DFT results

| compound | symmetry | case | theory | remark | result |
|---|---|---|---|---|---|
| dinickel silicide | Pnma | off-center substitutional H at the Ni site, the 4c Ni site whose nearest neighbor is Si at 2.32 Å | r2SCAN | - | ΔV_rel, 192-site supercell -1.2 Å3; nearest defect atom–Ni distance 1.59 Å; displacement of the H defect atom from its site center 1.19 Å; Bader net charge of the hydrogen atom forming the defect -0.19 e |
| a-In–Ga–Zn–O with cation ratio In:Ga:Zn = 1:4:1 | - | Ga atom (bonded to 5 O; to 6 O without the defect; 3.89 Å from the defect) at interstitial H (charge -1; as a hydroxyl; nearest metals Ga at 2.4 Å, Ga at 2.4 Å, Ga at 2.5 Å, In at 2.7 Å and In at 2.9 Å) | LAK on r2SCAN geometries | such values missed their lab check; a learned potential made the glass; metals trap two of the electrons, and in HSE06 such forms are almost never as stable as charge +1; includes a lasting rearrangement of the glass | quadrupole interaction constant C_Q of the ⁷¹Ga nucleus -23.4 MHz |
| the gas-phase reaction WHF5 → WF4 + HF | - | - | r2SCAN-D4//PBE0-D3(BJ) | not checked against measurements | single-step enthalpy barrier at 298 K 155.9 kJ/mol |
| clean W(110) surface | - | trimethoxy(phenyl)silane adsorbed, 1.13 nm² cell, gas at 10 Pa | transition-state theory on rev-vdW-DF2//r2SCAN+rVV10 | this method missed its lab check on desorption; crowded by its periodic images | log10 of the fractional coverage of physisorbed or chemisorbed intact molecules in equilibrium with the gas at 250 °C, not counting reactions 0.0 |
| one Nb atom on free-standing graphene with a divacancy whose 4 rim atoms each carry one H | - | where it lands, in a periodic sheet of 74 atoms | r2SCAN+rVV10 | - | vacuum level on the atom's side minus Fermi level 4.12 eV |
| amorphous phase of InGaZnO₄ (270 K/ps quench) | - | O atom (bonded to 2 In and 2 Zn; 3.35 Å from the defect) at an O vacancy (charge +2; the missing O was bonded to 1 Ga and 2 Zn; nearest metals Zn at 2.2 Å, Zn at 2.4 Å, Ga at 2.5 Å, Ga at 2.7 Å and Ga at 2.7 Å) | LAK on r2SCAN geometries | such values missed their lab check; a learned potential made the glass; includes a lasting rearrangement of the glass; the sign means little, as η is near 1 | ¹⁷O quadrupole coupling constant (C_Q) 2.93 MHz |
| manganese-doped tetragonal HfO₂ (space group P42/nmc) with Mn on 9.38% of its cation sites and compensating vacancies on 4.69% of its O sites | - | stress-free, one quasi-random Hf29Mn3O61 cell | HSE06 | not checked against measurements; the tetragonal cell is distorted, and is tetragonal only on average | short lattice constant of the pseudocubic cell 5.084 Å; intermediate pseudocubic lattice parameter 5.092 Å; long-axis lattice parameter of the pseudocubic cell 5.094 Å |
| Si–N bond scission by aqueous HF in the presence of H₃O⁺ for the SiH(NH₂)₂–NHSiH₃ cluster model of H-rich SiN_x or polysilazane | - | 3 further explicit waters, etchant at 1 mol/L, its parts already together, associative path | PBE0-D3(BJ)/SMD//B3LYP-D4 | this method missed its lab check; the change with temperature is unreliable; probably overstates the barrier, as another protonated group would leave first; ωB97M-V's Si-N barriers are far below those from measured etch rates | log10 k (Eyring, per bond, k in s⁻¹, 80 °C, 1 M preassociated etchant) 9.5 |
| CH3C(O)NCH2 adsorbed on Ru(10-15) | - | - | rev-vdW-DF2 | - | smallest bond length between C of the adsorbate and Ru of the surface 2.24 Å; smallest bond length between N of the adsorbate and Ru of the surface 1.94 Å; smallest bond length between O of the adsorbate and Ru of the surface 2.09 Å; longest C-N bond length in the adsorbate 1.44 Å; intramolecular C–C bond length of the adsorbed species 1.50 Å; carbon–oxygen bond length in the adsorbate 1.29 Å |
| the gas-phase dissociative electron attachment e⁻ + Mo(NtBu)2Cl2 → Mo(NtBu)Cl2⁻ + NtBu | - | - | PBE0-D3(BJ)//ωB97X-D3(BJ) | not checked against measurements; a ground state's spin is unsure | thermochemical threshold at 0 K 2.93 eV |
| wurtzite ZnO | P63mc | Cu on Zn's site next to a vacancy of Zn, charge -1, spin 1, about Cs symmetry, nucleus: Zn with 4 O at 1.96 to 2.01 Å, 3.28 Å from the atom with the most spin, mean of 2 alike | PBEsol on HSE06 geometries | - | ⁶⁷Zn electric quadrupole coupling e²qQ/h 5.50 MHz; Voronoi spin population of the atom 0.005 electrons |
| Nb | Im-3m | free-standing 1.16 nm thick (100) film, 7 atomic layers, 300 K, current along [011] | PBEsol on rescaled r2SCAN geometries | not checked against measurements | width-normalised Sharvin conductance GSh/W 16.8 G₀/nm; ballistic conductance normalised to cross-sectional area 1.13 ×10¹⁵ S/m²; ballistic conductance per unit area relative to bulk 0.591; bulk-normalized conductivity (CRTA, same τ as bulk) 0.462 |
| MoSi2 | I4/mmm | C11b structure, in compression along [001], other stresses relaxed | r2SCAN | - | transverse strain perpendicular to the loading direction and to [100] at 0.8% compressive strain 0.1 %; transverse strain perpendicular to the loading direction and to [100] at 2% compressive strain 0.4 %; transverse strain perpendicular to the loading direction and to [100] at 4% compressive strain 0.7 %; transverse strain perpendicular to the loading direction and to [100] at 6% compressive strain 1.1 %; transverse strain perpendicular to the loading direction and to [100] at 8% compressive strain 1.6 %; transverse strain perpendicular to the loading direction and to [100] at 10% compressive strain 2.1 % |
| a Si dangling bond (backed by two N and one O) near the interface of Si2N2O on Si(001) | - | 3.4 Å into the amorphous Si2N2O from interface 2, total charge 0, reaction: Si-H + H′2 → Si-H′ + HH′ | r2SCAN+rVV10 | one path at one site in one model; not checked against measurements | reactant-state energy measured from the neutral passivated site and a gas-phase H₂ molecule at infinite separation 0.20 eV; transition state (TS) energy with the non-interacting neutral passivated defect and H₂ gas molecule as the reference 2.51 eV; final-state energy minus the summed energies of the separate neutral passivated site and gas-phase H₂ molecule 0.20 eV |
| wurtzite AlN with Zn on 25% of the cation sites and Ta on 12.5% of the cation sites | - | stress-free, one quasi-random Al30Zn12Ta6N48 cell | PBEsol | not checked against measurements | lattice parameter a 3.192 Å; c lattice parameter 5.078 Å |
| a-SiO₂ (4.1 OH/nm²) | - | reaction O-H* + Hf(NMe2)4 → O-Hf(NMe2)3* + HNMe2 (Hf(NMe2)4 = tetrakis(dimethylamido)hafnium) at a full inhibitor layer of trimethoxy(phenyl)silane (bound by SiPh(OMe)3 + H* → SiC8H11O2* + CH4O; 2.1 per nm²), less one molecule per cell,, 1.45 nm² cell | optB88-vdW//r2SCAN+rVV10 | not checked against measurements; one patch of a glass that a learned potential made; the reference layer relaxed to a lower form; the slab has a lower form | reaction energy with the products still adsorbed, referenced to the separated reactants -2.46 eV; overall reaction energy, separated reactants to separated products -1.74 eV |
| a-In–Ga–Zn–O with cation ratio In:Ga:Zn = 4:1:1 | - | In atom (bonded to 5 O; 3.72 Å from the defect) at an O vacancy holding one H (charge +1; as H on metal; the missing O was bonded to 4 In; nearest metals In at 2.0 Å, In at 2.3 Å, In at 2.6 Å, In at 2.6 Å and In at 3.5 Å) | r2SCAN | not checked against measurements; a learned potential made the glass; without the cell's charged background, about 0.2 eV higher per unit of positive charge; with the core hole its sign may differ | ΔEB(In 1s, initial state) with respect to the pristine-film In average 0.10 eV; In 1s binding energy shift in the initial-state approximation, relative to the same atom without the defect 0.12 eV |
| amorphous In-Ga-O with In:Ga = 3:1 | - | In atom (with a share of the trapped electrons; neighbours O at 2.15, 2.18, 2.19 and 2.20 Å; nearest metal In at 2.97 Å; 2.79 Å from the defect) at interstitial H (charge -1; as a hydroxyl; nearest metals In at 2.5 Å, In at 2.7 Å, In at 2.7 Å, In at 2.7 Å and In at 2.8 Å) | HSE06 on r2SCAN geometries | such values missed their lab check, which had only other elements; a learned potential made the glass; it may ionize in a larger cell; metals trap two of the electrons, and in HSE06 such forms are almost never as stable as charge +1 | ¹¹⁵In C_Q 269 MHz; EFG asymmetry parameter η 0.24 |
| gas-phase dissociative ionization e⁻ + MgH(tBu) → MgH⁺ + tBu + 2 e⁻ | - | - | CCSD(T)//ωB97X-D3(BJ) | not checked against measurements | thermochemical threshold at 0 K 9.05 eV |
| Sn-doped 4H-SiC (P6₃mc, 1.3×10²¹ cm⁻³, 2.78% of C sites substituted) | - | periodic array of neutral dopants, site beside 4 Si (hexagonal), at the undoped r2SCAN lattice, site symmetry 3m, no spin-orbit coupling | LAK on r2SCAN geometries | not checked against measurements; another form is close in energy, and other methods may prefer it; the valence band edge is ill-defined | calculated mean energy of the second-lowest impurity band in the gap (above the valence band edge) 0.76 eV; calculated bottom of the second-lowest impurity band in the gap (above the valence band edge) 0.56 eV; calculated top of the second-lowest impurity band in the gap (above the valence band edge) 1.42 eV; filling of the second-lowest impurity band in the gap 100 %; share on Sn of the second-lowest impurity band in the gap 34 %; share on Sn's neighbors of the second-lowest impurity band in the gap 21 % |
| AlN(0001), with NH2 on three in four of the top Al atoms and NH3 on the rest, carrying the product of N-H* + Mo(NtBu)2(NMe2)2 → N-Mo(NtBu)2(NMe2)* + HNMe2 | - | reaction Mo(NtBu)2(NMe2)* + H2 → MoH(NtBu)2* + HNMe2, 1.00 nm² cell, gas at 10 Pa | transition-state theory on optB88-vdW//r2SCAN+rVV10 | not checked against measurements; the adsorbed and transition states count from slightly different forms of the surface; the polar slab has an unscreened field; the precursor's own reaction is doubtful; the reference surface relaxed to a lower form | Arrhenius activation energy referenced to the adsorbed state at 250 °C 1.77 eV; log10(k/s⁻¹) from the adsorbed state at 250 °C -7.7 |
| vapor-phase elimination of atomic H from IrH(CO)₄ to give Ir(CO)₄ | - | - | PBE0-D3(BJ)//ωB97X-D3(BJ) | not checked against measurements | 0 K bond dissociation energy 3.01 eV |
| isolated Ru atom on suspended defect-free single-layer 2H-WSe₂, strained 2% biaxially in tension | - | - | RPBE on r2SCAN+rVV10 geometries | the same calculation in r2SCAN+rVV10 missed its lab check | maximum binding energy over all sites, relative to the free atom (positive = bound) 1.79 eV; saddle-point energy for passing through, measured from the free-atom limit -0.76 eV |
| H-terminated Si(001)-(2×1) under +1.5% in-plane strain | - | reaction SiCl2(g) + H* → SiHCl2* (insertion in a surface bond) at a surface Si atom, 2.44 nm² cell | RPBE//r2SCAN+rVV10 | not checked against measurements | adsorption energy before reaction (negative if bound) 0.25 eV; product energy referenced to the separated reactants -1.09 eV |